Computed values

HSE gives a nanosheet of In3Sb3SeS2Te6 (remark: doubtful: it includes the strain energy of another functional's geometry) an E_mix (reference: InSbSeTe2 and InSbSTe2 sheets of the same type) of -0.630 meV per atom.